Relaxed structures from a DFT study of interstitial O near the interface of Hf0.5Zr0.5O2/SiO2 on Si(001)

They can include metastable forms and reference structures, such as a clean host or a free molecule. Learned potentials proposed many of the starting structures, and made any amorphous part.

A periodic cell (H8Hf34O261Si244Zr32, charge -2), relaxed in HSE06:
579
Lattice="10.8885 10.8885 0 -10.8885 10.8885 0 1.0861 -0.355 38.0228" pbc="T T T"
O -2.561 8.115 0.237
O -8.026 13.613 0.186
O 2.862 13.615 0.185
O -2.561 19.002 0.241
Si -1.416 9.266 0.263
Si -6.85 14.738 0.294
Si 4.039 14.739 0.293
Si -1.415 20.152 0.271
Si 1.602 1.724 0.429
Si 2.017 7.053 0.368
Si -6.773 9.39 0.442
Si 4.119 9.393 0.442
Si 1.604 12.612 0.426
Si 2.015 17.938 0.377
Si -3.677 6.97 0.503
Si -3.677 17.857 0.506
Si -1.703 3.571 0.63
Si -3.377 12.682 0.583
Si 7.512 12.682 0.583
Si -1.703 14.459 0.628
Si 0.253 8.145 1.546
Si -8.052 10.942 1.636
Si 2.837 10.944 1.635
Si 0.253 19.032 1.553
Si 3.031 5.461 1.721
Si -2.398 10.902 1.719
Si 8.491 10.902 1.722
Si -5.21 13.669 1.669
Si 5.679 13.669 1.669
Si 3.033 16.348 1.726
Si -2.572 5.384 1.812
Si -5.245 8.189 1.758
Si 5.644 8.189 1.758
Si -2.571 16.271 1.813
Si 0.108 2.757 1.866
Si 0.108 13.646 1.864
Si -1.093 6.795 3
Si -9.355 9.53 3.006
Si 1.533 9.531 3.003
Si -6.61 12.268 2.988
Si 4.279 12.269 2.99
Si -1.093 17.681 3.003
Si 1.566 4.158 3.072
Si -6.543 6.799 3.134
Si 4.345 6.798 3.131
Si -3.847 9.571 3.053
Si 7.042 9.57 3.055
Si 1.566 15.045 3.074
Si -1.1 1.29 3.201
Si -3.959 4.107 3.167
Si -1.101 12.178 3.199
Si -3.959 14.995 3.167
Si -2.535 2.706 4.443
Si 0.218 5.487 4.444
Si -7.972 8.189 4.393
Si -2.476 8.164 4.375
Si 2.916 8.189 4.389
Si -5.252 10.914 4.39
Si 5.636 10.914 4.39
Si -7.955 13.628 4.384
Si -2.536 13.595 4.442
Si 2.933 13.628 4.386
Si 0.218 16.375 4.447
Si -2.477 19.051 4.377
Si -5.242 5.466 4.544
Si -10.627 10.833 4.502
Si 0.261 10.833 4.499
Si -5.243 16.354 4.541
Si -1.151 4.09 5.775
Si 4.255 4.08 5.808
Si -3.827 6.835 5.807
Si 1.572 6.843 5.783
Si -6.599 9.543 5.765
Si -1.148 9.496 5.8
Si 4.289 9.541 5.763
Si -9.278 12.259 5.791
Si -3.904 12.252 5.785
Si 1.608 12.258 5.79
Si 6.986 12.25 5.785
Si -1.154 14.978 5.776
Si 4.254 14.97 5.81
Si -3.828 17.722 5.807
Si 1.571 17.733 5.786
Si -1.147 20.383 5.801
Si 0.217 2.727 7.134
Si 2.913 5.472 7.139
Si -5.224 8.192 7.141
Si 5.664 8.188 7.14
Si -2.522 10.886 7.116
Si 8.367 10.883 7.118
Si -5.25 13.616 7.145
Si 0.213 13.614 7.134
Si 5.64 13.616 7.144
Si 2.912 16.362 7.142
Si -2.492 5.447 7.166
Si 0.211 8.156 7.167
Si -7.933 10.906 7.165
Si 2.954 10.904 7.162
Si -2.495 16.334 7.168
Si 0.21 19.045 7.172
Si -1.169 1.361 8.478
Si -3.886 4.081 8.498
Si 1.564 4.114 8.491
Si -6.592 6.813 8.495
Si -1.14 6.805 8.538
Si 4.297 6.808 8.495
Si -9.314 9.53 8.504
Si 1.573 9.528 8.5
Si 7.029 9.544 8.503
Si -3.859 9.55 8.503
Si -6.573 12.267 8.53
Si -1.172 12.25 8.479
Si 4.316 12.264 8.525
Si -3.889 14.969 8.503
Si 1.559 15.002 8.491
Si -1.144 17.693 8.54
Si 2.954 2.786 9.843
Si 0.17 10.867 9.829
Si 11.06 10.87 9.834
Si 2.951 13.67 9.833
Si -5.238 5.446 9.86
Si 0.214 5.439 9.887
Si 5.648 5.444 9.868
Si -7.933 8.185 9.867
Si -2.518 8.18 9.873
Si 2.954 8.18 9.861
Si 8.366 8.175 9.881
Si -5.193 10.912 9.876
Si 5.695 10.907 9.871
Si -2.543 13.594 9.861
Si 8.349 13.594 9.855
Si 0.208 16.327 9.889
Si 1.562 1.383 11.08
Si 1.563 12.265 11.072
Si -1.201 4.082 11.195
Si -3.897 6.822 11.211
Si 1.588 6.82 11.22
Si 6.987 6.814 11.225
Si -6.53 9.538 11.211
Si 4.357 9.531 11.203
Si -1.207 14.971 11.201
Si 1.585 17.708 11.217
Si 4.315 4.105 11.28
Si -1.183 9.538 11.264
Si 9.704 9.537 11.265
Si -3.866 12.247 11.299
Si 7.028 12.243 11.286
Si 4.313 14.991 11.262
Si 0.169 2.653 12.441
Si -7.916 10.986 12.412
Si 2.969 10.974 12.402
Si 0.171 13.537 12.43
Si -2.545 5.472 12.56
Si 2.965 5.519 12.613
Si -5.198 8.176 12.636
Si 0.221 8.173 12.577
Si 5.682 8.177 12.641
Si 5.672 13.616 12.647
Si -2.556 16.349 12.582
Si 2.965 16.4 12.6
Si 0.217 19.059 12.576
Si -2.56 10.843 12.701
Si 8.33 10.847 12.701
Si -5.217 13.619 12.674
Si 1.523 4.052 13.709
Si -9.219 9.604 13.731
Si 1.669 9.603 13.741
Si 1.528 14.929 13.697
Si -1.156 6.817 13.927
Si -1.103 12.204 13.924
Si 4.278 12.205 13.929
Si 9.781 12.207 13.936
Si -1.161 17.704 13.932
Si -6.627 6.907 14.042
Si -6.62 12.217 13.959
Si -3.884 15.015 14.04
Si 7.009 15.02 13.99
Si 4.253 6.922 14.061
Si -3.88 9.47 14.162
Si 7.005 9.476 14.156
Si 2.597 2.542 15.095
Si 0.038 5.183 15.078
Si 2.616 13.411 15.065
Si 0.046 16.065 15.061
Si 0.563 0.172 15.163
Si -2.186 2.982 15.166
Si -7.606 8.758 15.193
Si 3.277 8.781 15.222
Si -5.795 10.395 15.231
Si 5.098 10.405 15.231
Si 0.559 11.066 15.163
Si -2.167 13.848 15.185
Si -5.033 5.747 15.318
Si 5.844 5.768 15.347
Si -2.639 7.828 15.48
Si 8.244 7.843 15.479
O 1.551 1.394 15.587
O -1.068 4.089 15.635
O 1.559 12.281 15.581
O -1.048 14.964 15.643
O -3.83 6.755 15.753
O 7.06 6.767 15.772
H 0.838 16.685 16.142
H 0.8 5.791 16.188
O 2.939 3.385 16.433
O 3.024 14.229 16.398
O -2.715 13.073 16.509
O 8.089 13.14 16.475
O 0.321 10.246 16.559
H -5.518 10.802 16.637
H 5.38 10.835 16.629
O 2.495 19.487 16.645
O 0.347 21.116 16.554
O 2.493 8.661 16.681
O 5.144 16.239 16.718
O 5.106 5.42 16.752
O -1.963 18.992 16.95
O -1.958 8.052 16.955
Si 1.29 9.366 17.546
Si 1.322 20.222 17.52
O -4.431 14.434 17.848
Si 2.534 3.396 18.007
Si -3.043 13.614 18.004
Si 7.839 13.593 18.014
Si 2.559 14.282 17.952
O 6.44 14.411 18.011
O -0.85 16.813 17.962
O -0.842 5.91 18.102
O 1.043 14.885 18.065
O 1.04 4.012 18.228
Si 5.3 4.632 18.15
Si -1.093 7.5 18.236
O 0.345 8.246 18.214
Si 5.296 15.536 18.163
Si -1.084 18.398 18.199
O 0.361 19.125 18.205
O -1.689 3.466 18.467
O -8.266 12.775 18.538
O 2.624 12.794 18.54
O -1.688 14.391 18.468
O 3.816 4.183 18.644
O -8.824 10.221 18.64
O 3.791 15.111 18.623
Si -0.407 15.4 18.645
O 1.972 10.27 18.692
Si -0.443 4.483 18.799
O 7.509 12.285 18.858
O -3.445 12.416 18.973
O 5.935 5.519 19.336
O -5.008 5.626 19.305
Si -8.835 11.61 19.49
Si 2.059 11.661 19.533
O -1.882 7.807 19.633
O -1.839 18.625 19.628
O 0.506 1.101 19.788
O 0.547 12.133 19.906
O -4.266 10.12 19.969
O 6.619 10.058 19.953
Si 7.498 11.414 20.215
O -0.199 15.639 20.211
Si -3.385 11.46 20.268
O -0.349 4.642 20.377
O 9.074 11.048 20.449
O -1.791 11.157 20.445
Si -4.562 5.261 20.833
O -7.987 11.51 20.845
O 2.952 11.528 20.853
Si -4.539 16.062 20.873
Si 10.374 11.803 21.009
O -3.146 4.56 21.067
Si -0.528 11.921 21.071
O -3.088 15.422 21.132
Si -1.696 7.999 21.244
Si -1.666 18.87 21.234
Hf -4.914 8.837 21.311
Hf 6.006 8.801 21.324
O 5.234 15.108 21.448
O -4.545 6.733 21.52
O 6.989 12.2 21.507
O -5.64 15.032 21.503
O 6.323 6.646 21.55
O -0.503 8.936 21.613
O -3.839 12.143 21.646
O -0.496 19.819 21.611
O 3.278 5.796 21.734
O 3.23 16.701 21.705
O -0.855 2.307 21.798
O -6.76 8.274 21.899
O 4.153 8.278 21.919
O -0.875 13.31 21.89
Zr -1.177 15.368 21.857
Zr -1.393 4.315 22.018
O 7.864 8.516 22.01
O -3.036 8.635 22.032
O -1.633 6.597 22.08
O -1.548 17.464 22.087
O 2.788 3.203 22.201
O 1.573 7.713 22.207
O 2.826 14.095 22.193
Si 3.862 15.312 22.231
O 1.538 18.599 22.239
O 0.221 0.247 22.294
Si 3.863 4.387 22.273
Si 3.045 7.224 22.434
O 0.101 11.18 22.364
Si 3.012 18.122 22.425
O 5.596 10.223 22.647
O -5.426 10.262 22.619
Hf -7.881 11.971 22.773
Hf 3.146 12 22.784
Zr 0.729 9.277 23.135
O 0.266 4.8 23.216
O 2.623 10.02 23.246
O 0.386 15.673 23.193
Zr 0.677 20.153 23.192
O -8.282 9.991 23.289
Zr -3.314 6.799 23.404
Zr -3.306 17.551 23.369
Hf -4.342 11.792 23.541
Hf 6.878 11.754 23.465
O -6.088 12.797 23.579
O 4.849 12.803 23.591
O 1.472 1.842 23.704
O 1.565 12.745 23.723
O 8.437 13.601 23.677
O -4.469 5.147 23.814
O 8.65 11.069 23.774
Hf -0.672 1.446 23.866
O 3.811 4.594 23.923
O 3.828 15.535 23.884
O -4.436 15.926 23.881
O -2.101 5.173 24.048
Hf -0.461 12.473 23.973
O -2.49 12.897 24.033
O -2.041 15.773 23.972
O 3.368 7.237 24.097
O 5.896 7.636 24.116
O -5.04 7.706 24.135
O 3.347 18.134 24.093
Hf 1.726 3.818 24.189
Zr -6.474 9.265 24.182
Zr 4.471 9.274 24.172
Hf 1.863 14.731 24.23
O 0.624 7.932 24.718
Zr -0.445 6.158 24.752
O -2.145 7.644 24.849
O 10.969 10.643 24.844
O -0.236 10.69 24.804
Zr -0.451 16.915 24.787
O -2.15 18.327 24.829
O 0.581 18.718 24.755
O -4.677 10.239 24.947
Hf 5.023 5.953 25.035
O 6.084 10.251 25.047
Zr 7.495 14.712 25.048
Hf 5.015 16.872 25.026
O 3.612 11.234 25.12
Zr -3.396 14.538 25.081
O -7.229 11.237 25.165
O 0.055 3.037 25.3
O 0.121 13.972 25.315
O 6.744 12.679 25.434
O 1.366 5.535 25.469
O -4.357 12.646 25.523
O 1.397 16.373 25.511
Zr 4.619 13.083 25.63
Zr -6.404 13.132 25.719
O 2.654 3.037 25.915
O 2.75 13.884 25.915
O -5.325 14.947 26.009
O 5.55 14.962 25.97
Hf 2.164 7.364 26.071
O -7.189 8.796 26.092
O 3.707 8.801 26.088
Hf 2.144 18.231 26.086
O -4.148 6.291 26.338
O 6.704 6.306 26.387
O 8.721 9.727 26.534
O -1.105 6.075 26.636
O 3.754 6.075 26.576
O -2.267 9.839 26.608
O 3.762 16.974 26.584
Zr 6.968 10.695 26.73
O -1.091 16.895 26.667
Hf 8.333 7.602 26.834
Hf -2.581 7.657 26.832
Hf -0.333 10.477 26.843
Hf 10.604 10.473 26.795
Zr -4.068 10.696 26.805
O -2.921 3.801 27.009
O 1.287 9.16 26.95
Zr -7.845 10.502 27.001
Zr 3.076 10.532 26.954
O 1.475 11.695 26.982
O -2.908 14.664 26.979
O 1.304 20.022 26.984
O 1.503 0.824 27.054
O -0.932 12.393 27.135
O 9.925 12.361 27.123
Hf 0.895 2.75 27.151
Hf 0.956 13.629 27.194
O 4.765 11.852 27.342
O -6.174 11.855 27.392
O -4.365 8.854 27.618
O 6.617 8.878 27.631
Zr -4.376 4.965 27.947
Zr -4.393 15.863 27.954
O 1.872 6.888 28.106
O -0.919 7.981 28.09
O 1.874 17.755 28.122
O -0.91 18.799 28.128
O -3.622 12.088 28.221
O 7.274 12.072 28.221
O -0.502 3.961 28.251
O -0.482 14.832 28.273
O 2.233 3.785 28.377
Hf 8.867 13.435 28.437
O 2.263 14.666 28.388
Hf -2.002 13.435 28.451
Zr 3.349 5.493 28.55
O -2.855 6.22 28.608
O -5.989 14.62 28.559
O 4.916 14.632 28.553
Zr 3.372 16.38 28.557
O -2.852 17.071 28.618
Hf -0.923 5.911 28.772
Hf -0.914 16.774 28.82
O -5.687 6.468 28.915
O 5.198 6.465 28.903
O 10.634 10.336 28.941
O -0.264 10.365 28.945
Zr 0.837 8.552 29.045
O -8.09 9.693 28.99
O 2.786 9.707 28.963
Zr 0.826 19.421 29.067
Zr -5.293 12.821 29.245
Zr 5.6 12.807 29.212
Hf 5.8 8.39 29.427
O 0.873 1.91 29.504
Hf -5.108 8.378 29.454
O 0.907 12.789 29.475
O -3.595 14.378 29.487
O 7.287 14.378 29.485
O -5.482 10.504 29.697
O 5.403 10.495 29.689
O 3.735 12.408 29.939
O -7.16 12.417 29.961
O 0.162 6.973 30.188
O 0.18 17.836 30.226
Hf 2.344 2.986 30.261
O -1.651 12.772 30.347
O 9.214 12.763 30.339
Hf 2.367 13.87 30.275
O 2.878 5.127 30.444
O 7.382 8.24 30.465
O -3.504 8.251 30.46
O 2.894 16.006 30.453
Hf -7.266 10.393 30.606
Hf 3.62 10.382 30.584
Zr 10.866 11.387 30.647
Zr -0.003 11.4 30.659
O -1.337 4.65 30.845
O -1.332 15.544 30.853
O -6.428 8.52 31.009
O 4.459 8.513 30.985
O 0.906 9.384 30.973
O 0.896 20.258 30.989
O -5.037 13.399 31.335
O 5.851 13.39 31.324
Zr -2.968 14.144 31.473
Zr 7.919 14.136 31.463
O 1.98 0.849 31.693
O 1.987 11.758 31.689
O 1.075 3.706 31.755
O 1.076 14.589 31.751
Si -3.166 8.444 32.02
Si 7.719 8.443 32.023
O 3.517 3.405 32.135
Si -0.298 4.507 32.054
O 3.523 14.284 32.145
Si -0.291 15.393 32.063
O -3.795 4.952 32.181
Hf 0.278 7.877 32.199
O -3.791 15.843 32.187
Hf 0.276 18.759 32.217
O 2.413 7.233 32.331
O -1.707 7.892 32.288
O 2.417 18.117 32.347
O -1.711 18.777 32.298
O -3.414 9.988 32.41
O 7.468 9.987 32.41
O -0.997 11.029 32.387
O 9.883 11.026 32.387
Zr 2.518 5.201 32.533
Zr 2.527 16.087 32.541
Si -6.057 13.507 32.596
Si 4.845 13.5 32.594
O 0.348 5.834 32.698
O -3.069 12.63 32.744
O 0.354 16.712 32.72
O -7.647 9.857 32.809
O 3.238 9.858 32.788
O 7.815 12.631 32.75
O -4.352 7.621 32.859
O 6.53 7.623 32.863
O 4.762 5.979 33.048
Hf -6.808 7.974 33.033
Hf 4.083 7.976 33.01
Si -2.469 11.167 33.02
Si 8.413 11.167 33.02
O -6.626 12.037 33.004
O 4.275 12.031 33.007
Si -8.129 11.376 33.083
Si 2.771 11.379 33.076
O 4.764 16.869 33.055
O -1.073 3.606 33.196
Si -4.48 5.972 33.187
Si 6.405 5.975 33.19
O -1.074 14.488 33.195
O -5.461 14.22 33.943
O 5.436 14.217 33.942
O 0.315 8.717 34.015
O 0.318 19.605 34.029
O 1.937 0.797 34.407
O 1.945 11.685 34.4
O 2.451 5.246 34.502
O 2.458 16.128 34.51
O -3.674 5.862 34.607
O -2.621 10.976 34.646
O 8.265 10.974 34.647
O -3.677 16.752 34.61
Si -0.875 3.451 34.838
Si -0.875 14.336 34.839
O 3.444 7.66 34.896
O 3.443 18.542 34.915
O 0.644 2.895 35.214
O 0.644 13.779 35.21
O -1.238 4.915 35.413
O -1.601 7.468 35.358
Si -0.109 8.15 35.445
O -2.062 13.403 35.379
O 8.828 13.404 35.378
O -1.239 15.801 35.41
O -1.602 18.355 35.365
Si 1.972 1.955 35.543
O 3.499 2.543 35.454
Si 2.477 6.502 35.513
Si 1.977 12.841 35.538
O 3.502 13.431 35.452
Si -5.768 13.696 35.463
Si 5.124 13.697 35.461
Si 2.475 17.381 35.524
Si -0.109 19.034 35.455
Si -2.382 6.069 35.571
O -4.669 12.487 35.619
O 6.221 12.487 35.624
Si -2.383 16.956 35.574
Si -3.06 12.152 35.654
Si 7.83 12.152 35.654
O 0.974 7.02 35.842
O 0.97 17.898 35.849
O -0.077 9.231 36.698
O -5.446 14.693 36.722
O 5.443 14.694 36.721
O -0.073 20.115 36.707
O 1.891 1.253 37.008
O 2.907 5.927 36.981
O 1.894 12.139 37.003
O 2.901 16.805 36.993
O -3.012 6.014 37.073
O -3.011 16.897 37.076
O -2.737 11.691 37.163
O 8.156 11.691 37.163
H -0.13 3.648 37.331
H -5.04 9.61 37.257
H 5.854 9.614 37.258
H -0.132 14.537 37.328
O -6.775 7.908 38.002
O 4.117 7.913 38
